DFT results

r2SCAN predicts that Zr3CN2 (C2/c) has a C11 of 469 GPa, a C12 of 132 GPa, a C13 of 144 GPa, a C22 of 481 GPa, a C23 of 149 GPa and a C33 of 463 GPa.

r2SCAN predicts that Mg6In2Sn (P42/mnm) has a C11 of 66.7 GPa, a C12 of 33.9 GPa, a C13 of 34.0 GPa, a C33 of 68.6 GPa, a C44 of 19.1 GPa and a C66 of 16.2 GPa.

r2SCAN gives AgCa2O6Ta (P2_1/m) a C46 of -0.3 GPa.

r2SCAN predicts that AgAsEu (P6_3/mmc) has a C11 of 134 GPa, a C12 of 55.6 GPa, a C13 of 30.8 GPa, a C33 of 66.9 GPa and a C44 of 32.8 GPa.

r2SCAN gives Al2SnZr5 (I4/mcm) a C11 of 203 GPa, a C12 of 47.4 GPa, a C13 of 78.2 GPa, a C33 of 135 GPa, a C44 of 59.4 GPa and a C66 of 67.2 GPa.

r2SCAN predicts that VMnP (Pnma) has a C11 of 336 GPa, a C12 of 160 GPa, a C13 of 77.2 GPa, a C22 of 299 GPa, a C23 of 114 GPa and a C33 of 292 GPa.

r2SCAN predicts that ordered Sc5As1.5P1.5 (P-62m) has a C11 of 207 GPa, a C12 of 66.6 GPa, a C13 of 48.1 GPa, a C33 of 166 GPa and a C44 of 63.4 GPa.

r2SCAN+U predicts that Y2BiFeO7 (Imma) has a C11 of 310 GPa, a C12 of 124 GPa, a C13 of 112 GPa, a C22 of 271 GPa, a C23 of 97.7 GPa and a C33 of 301 GPa.